First-principles data

1. (CH₃)₂NNH₂* → CH₃N(CH₂)NH₂* + H* on EtCp-precovered Ru(0001) (1.9 EtCp/nm²), 1.59 nm² cell: optB88-vdW//rev-vdW-DF2 (remark: the same calculation in rev-vdW-DF2 missed its lab check on clean surfaces' barriers) forward barrier E$_{a}$,fwd, referenced to the adsorbed reactant 0.81 eV
2. gaseous ZnMe2(NMe3), name: dimethyl(trimethylamine)zinc: ωB97M-V//ωB97X-D3(BJ) carbon 2p content of the orbital vacated by vertical electron removal 85 %, carbon 2s content of the orbital vacated by vertical electron removal 7 %, vacated-MO fraction outside the free atoms' occupied AO shells (vertical ionization) 5 %, rms radius of the hole orbital for vertical ionization 2.0 Å
3. freestanding (100)-oriented rutile TiO$_{2}$ (P42/mnm) film 6 cation layers thick, ε$_{xx}$ = ε$_{yy}$ = +2%, clean slab: r²SCAN+rVV10 (remark: not checked against measurements; the k-mesh can miss a band edge) electron affinity from the bulk CBM, averaged over both surfaces 5.43 eV
4. H2S adsorbed on fluorinated β-Ga2O3(010), with 2.9 terminal F and 8.7 bridging F per nm², coverage 0.73 per nm², intact: r²SCAN+rVV10 (remark: the surface is metastable, as it has a lower form) E$_{def}$,surf 0.65 eV, adsorbate contribution to the deformation energy 0.02 eV, adsorbate-surface interaction energy E$_{int}$ at the adsorbed geometry -1.94 eV, nonlocal vdW term of the adsorption energy -0.16 eV, ΔZPVE upon adsorption 0.10 eV, highest harmonic wavenumber of the adsorbate 2687 cm⁻¹
5. monoclinic HfO$_{2}$, complex of Hf-site La and a missing O atom, at the O site with 3 Hf neighbors (average distance 2.08 Å), spin moment 1 μB in the 0 charge state and 0 μB in the -1 charge state: HSE06 + one-dimensional multiphonon theory (remark: other routes probably dominate; such values missed their lab check badly, and real capture can be far faster) direct multiphonon-emission cross section for conduction-band electron capture at 300 K, q = 0 9.3e-17 cm², direct multiphonon-emission cross section for conduction-band electron capture at 150 K, q = 0 1.3e-16 cm², direct multiphonon-emission cross section for conduction-band electron capture at 450 K, q = 0 7.6e-17 cm², C$_{n}$ (300 K, direct multiphonon capture, defect charge q = 0 before capture) 8.7e-10 cm³/s, activation energy of the electron capture cross-section near 300 K, charge state 0 -0.01 eV
6. gas-phase negative ion formation via e⁻ + MnO$_{2}$F → MnO$_{2}$⁻ + F: B2GP-PLYP-D3(BJ)//ωB97X-D3(BJ) (remark: not checked against measurements; a ground state's spin is unsure; spin-contaminated) thermochemical threshold at 0 K 2.32 eV
7. Cu (Fm-3m), solute Al on the (100) surface, unreconstructed, with the step along [011], on the vicinal (9 -1 1) surface with terraces 11.4 Å wide, one Al per 7.6 Å of step: r²SCAN+rVV10 on rescaled PBEsol geometries (remark: not checked against measurements; the binding is too near zero to tell its sign) terrace-to-step segregation energy (lowest-energy site on each, positive for enrichment at steps) 0.02 eV, ΔE$_{step}$ per unit step length (Al, terrace → step) -2 meV/Å, base-10 logarithm of the occupation of the most favourable step site relative to the most favourable terrace site (dilute Boltzmann approximation, 25 °C) 0.3, base-10 logarithm of the occupation of the most favourable step site relative to the most favourable terrace site (dilute Boltzmann approximation, 200 °C) 0.2, base-10 logarithm of the occupation of the most favourable step site relative to the most favourable terrace site (dilute Boltzmann approximation, 400 °C) 0.1
8. clean Ir(111), Si atom (in C2H6Si; bonded to 2 C, and to 2 Ir of the surface) of the adsorbed product of the step SiMe3* → SiMe2* + Me* (earlier: SiMe3(NMe2) dissociates at its bond to NMe2), θ = 0.98 nm⁻²: r²SCAN on r²SCAN+rVV10 geometries (remark: the product may have lower forms) ground-state Bader charge of Si 2.23 e, q$_{Bader}$(Si) with the core hole (hole charge included) 0.98 e, change in adsorbate Bader electron population from the ground state to the core-hole state (overestimates electron transfer) 1.64
9. amorphous Si3N4 with 4.3 NH2 and 4.3 NH per nm², reaction N-H* + Ru(tmm)(CO)3 → N-Ru(CO)3(tmm·H)* (Ru(tmm)(CO)3 = tricarbonyl(trimethylenemethane)ruthenium) at a full inhibitor layer of 1,2,4-triazole (bound by triazole + NH2* → C2H2N3* + NH3; 3.4 per nm²), less one molecule per cell,, 1.16 nm² cell, gas at 10 Pa: transition-state theory on optB88-vdW//r²SCAN+rVV10 (remark: not checked against measurements; its edge-sharing tetrahedra may be unusually reactive; one patch of a glass that a learned potential made; the slab has a lower form; with estimated vibrations) decadic logarithm of the rate coefficient in s⁻¹ for reaction out of the adsorbed state at 250 °C -4.1
10. amorphous InGaZnO$_{4}$ with a low mass density of 5.24 g cm⁻³, Ga atom (bonded to 3 O and 1 H; to 4 O without the defect; 1.80 Å from the defect) at an O vacancy holding one H (charge +1; as H on metal; the missing O was bonded to 2 Ga and 1 Zn; nearest metals Ga at 1.8 Å, Ga at 1.9 Å, Zn at 2.6 Å, Zn at 3.0 Å and Zn at 3.2 Å): HSE06 on r²SCAN geometries (remark: such values missed their lab check; a learned potential made the glass) ⁷¹Ga quadrupole coupling C_Q (eQV_zz/h) 35.7 MHz
11. SrAu2Ga2 (P4/nmm), r2SCAN structure: r²SCAN+SOC + Boltzmann transport with a constant mean free path (remark: the same calculation in r2SCAN missed its lab check; the mean Hall coefficient's sign depends on the scattering that is assumed; so anisotropic that a polycrystal's value can lie far from the mean) ordinary R$_{H}$ (B ∥ a, B → 0, 295 K) 1.49 ×10⁻¹⁰ m³/C, low-field ordinary R$_{H}$ (295 K, H ∥ c) -0.521 ×10⁻¹⁰ m³/C, ordinary Hall effect (OHE) coefficient averaged over orientations at 295 K (weak field, negative for electrons) 0.822 ×10⁻¹⁰ m³/C
12. Si(100)-(2×1), with one NH2 and one H on each dimer, and every NH2 on the same side of the row, band of the wag of NH2 bonded to Si (mixed with the Si-N stretch of NH2 bonded to Si; 4 modes per cell) at the reacting site before the step N-H* + HfCl4 → N-HfCl3* + HCl, 1.2 nm² cell: GGA-PBEsol mean harmonic wavenumber weighted by IR intensity 517 cm⁻¹
13. Rh(EtCp) adsorbed on Rh(211): rev-vdW-DF2 shortest adsorbate-surface Rh-Rh bond length 2.54 Å, d$_{min}$(C–Rh), adsorbate C to surface Rh 2.17 Å, maximum C-C bond length within the adsorbate 1.53 Å, internal Rh-C bond length of the adsorbate 2.09 Å
14. gaseous MoCl2(PMe3)2⁺, quartet, cation of: dichlorobis(trimethylphosphine)molybdenum: ωB97X-D3(BJ) (remark: a ground state's spin is unsure) ZPVE 6.373 eV
15. CH$_{2}$(ads) → CH(ads) + H(ads) on Ni-terminated δ-Ni$_{2}$Si(100) (axes b < a < c): harmonic transition-state theory on rev-vdW-DF2 (remark: this method missed its lab check on barriers) lg(k$_{fwd}$/s⁻¹) at 200 °C 5.1, lg(k$_{fwd}$/s⁻¹) at 300 °C 6.5, lg(k$_{fwd}$/s⁻¹) at 400 °C 7.5, log10(k$_{rev}$/s⁻¹) at 300 °C, per site at unit coverages 8.1
16. step Al(CH$_{3}$)(ad) + H(ad) → CH$_{4}$(ad) + Al(ad) on the W (110) facet: optB88-vdW//rev-vdW-DF2 (remark: this method puts whole depositions too far uphill) ΔE$_{r}$ (each adsorbed species calculated separately) 0.75 eV